Compound, System, Theory, Remark, Preferred charge state for a Fermi level at the valence band top of amorphous In₃GaZn₂O₈ [e], Stable charge state at the CBM of amorphous In₃GaZn₂O₈ [e]
an O vacancy near the interface of amorphous HfO2 on amorphous In3GaZn2O8, "0.5 Å into the amorphous In3GaZn2O8 from interface 1, at a site bonded to 1 Ga + 1 Hf + 1 Zn", HISS, one site in one model; shallow levels aren't counted; a lower structure may be missing, 2, 0.00